{"formula": "monoclinic VTaSe₅", "sg": "#6", "case": "at p = 2 GPa", "xc": "DFT (PBE)", "net magnetic moment μ [μB/atom]": 0.09}
{"formula": "monoclinic Al₂VP₃O₁₂", "sg": "#5", "xc": "PBE+U", "net magnetic moment μ [μB/atom]": 0.11}
{"formula": "monoclinic PbV₃CdO₉", "sg": "#9", "xc": "r2SCAN meta-GGA", "net magnetic moment μ [μB/atom]": 0.07}
{"formula": "orthorhombic CuNiCo", "sg": "#42", "xc": "WC", "net magnetic moment μ [μB/atom]": 0.73}
{"formula": "monoclinic Co₃CaGe₄O₁₂", "sg": "#5", "xc": "PBE+U", "net magnetic moment μ [μB/atom]": 0.45}
{"formula": "TiBiSc2O6", "sg": "R3", "case": "on the lattice of TiBiFe2O6", "xc": "DFT (PBEsol)", "net magnetic moment μ [μB/atom]": 0.09}
{"formula": "tetragonal CoBa₂Si₂O₇", "sg": "#113", "xc": "r2SCAN meta-GGA", "net magnetic moment μ [μB/atom]": 0.00}
{"formula": "trigonal FeCrCN", "sg": "#156", "case": "-1.6% biaxial strain parallel to (0001)", "xc": "DFT (PBEsol)", "net magnetic moment μ [μB/atom]": 0.50}
{"formula": "Fe2CoPd5", "sg": "P4/mmm", "case": "-1.5% biaxial strain in the (100) plane", "xc": "DFT (PBEsol)", "net magnetic moment μ [μB/atom]": 1.21}
{"formula": "ZrV2Cu9", "sg": "R-3m", "xc": "DFT (PBE)", "net magnetic moment μ [μB/atom]": 0.49}
{"formula": "orthorhombic sodium iron trifluoride", "sg": "#63", "case": "+1.5% biaxial strain parallel to (010)", "xc": "DFT (PBE)", "net magnetic moment μ [μB/atom]": 0.80}
{"formula": "Ge2VBiS5", "sg": "P3m1", "case": "at 3 GPa", "xc": "r2SCAN+rVV10", "net magnetic moment μ [μB/atom]": 0.22}
{"formula": "cubic copper peroxide", "sg": "#227", "case": "+2% biaxial strain in (001), no Poisson relaxation", "xc": "DFT (PBEsol)", "net magnetic moment μ [μB/atom]": 0.00}
{"formula": "AuInCr4S8", "sg": "F-43m", "case": "spins alternating (001) planes", "xc": "DFT-LDA", "net magnetic moment μ [μB/atom]": 0.00}
{"formula": "tetragonal CrZr₄N₅", "sg": "#87", "xc": "DFT-LDA", "net magnetic moment μ [μB/atom]": 0.27}
{"formula": "cubic Co₂Hf", "sg": "#227", "case": "using the TiCo₂ cell parameters", "xc": "r2SCAN meta-GGA", "net magnetic moment μ [μB/atom]": 0.49}
{"formula": "hexagonal AlNi₆Pd₆V₃", "sg": "#187", "xc": "DFT (PBE)", "net magnetic moment μ [μB/atom]": 0.04}
{"formula": "tetragonal Ru₃Sr₂BaO₉", "sg": "#123", "case": "-2% [100] uniaxial strain", "xc": "DFT (PBE)", "net magnetic moment μ [μB/atom]": 0.36}
{"formula": "orthorhombic CoCuRuTa", "sg": "#47", "case": "at p = 7.5 GPa", "xc": "WC", "net magnetic moment μ [μB/atom]": 0.15}
{"formula": "rhombohedral ferric oxide", "sg": "#167", "case": "+1.5% biaxial strain parallel to (101̄0)", "xc": "r2SCAN meta-GGA", "net magnetic moment μ [μB/atom]": 1.44, "experimental value": "unstrained Fe2O3 (maghemite): saturation moment per atom 0.476 μB (powder)"}
{"formula": "trigonal Ni₂Rh", "sg": "#164", "xc": "DFT-LDA", "net magnetic moment μ [μB/atom]": 0.47}
{"formula": "Li2FeCoO4", "sg": "R-3m", "xc": "DFT (PBEsol)", "remark": "doubtful: the cells may be in different spin or electronic states, so their differences needn't come from the stated change", "net magnetic moment μ [μB/atom]": 0.12}
{"formula": "orthorhombic CoFeB", "sg": "#69", "case": "+1.6% biaxial strain parallel to (100)", "xc": "DFT (PBEsol)", "net magnetic moment μ [μB/atom]": 0.93}
{"formula": "cubic lithium manganese oxide", "sg": "#227", "xc": "DFT (PBEsol)", "net magnetic moment μ [μB/atom]": 0.71}
{"formula": "orthorhombic SnVS₄", "sg": "#65", "xc": "DFT (PBEsol)", "net magnetic moment μ [μB/atom]": 0.17}
{"formula": "westerveldite (iron arsenide)", "case": "+1.2% biaxial strain parallel to (010)", "xc": "DFT-LDA", "net magnetic moment μ [μB/atom]": 0.00}
{"formula": "L12 FePd₃", "xc": "DFT (PBEsol)", "net magnetic moment μ [μB/atom]": 1.09, "experimental value": "saturation moment per atom 1 μB (Cu3Au type, approximate value)"}
{"formula": "cubic RuFe₇", "sg": "#229", "xc": "DFT (PBEsol)", "net magnetic moment μ [μB/atom]": 2.10}
{"formula": "monoclinic H₂MnO₂", "sg": "#12", "case": "+1% [100] uniaxial strain", "xc": "rev-vdW-DF2", "net magnetic moment μ [μB/atom]": 0.00}
{"formula": "cubic Cr₂FeTe₄", "sg": "#227", "xc": "rev-vdW-DF2", "net magnetic moment μ [μB/atom]": 0.34}
{"formula": "LaFeO3", "sg": "R-3c", "xc": "DFT (PBE)", "net magnetic moment μ [μB/atom]": 0.62, "experimental value": "LaFeO3 (orthorhombic perovskite, Pnma): saturation moment per atom 0.0088 μB (single crystal, in a saturating field, weak ferromagnetic moment of canted antiferromagnet)"}
{"formula": "hexagonal barium manganite", "sg": "#186", "case": "-0.75% biaxial strain parallel to (0001)", "xc": "WC", "net magnetic moment μ [μB/atom]": 0.60}